DFT results

With AM05, we obtain for KSbSe2 [P-1] a theoretical lowest direct bandgap of 1.28 eV.